Simulation summary

HfZrO4 [Pc], Ag on Hf's site, net spin 2 μB at charge +1 and 1 μB at charge 0, in a metastable form at charge 0 by HISS (remark: the same atoms are lower as another defect; the host also self-traps holes; such values missed their lab check) -> vertical excitation energy from the VBM to the defect level, initial charge state +1 2.45 eV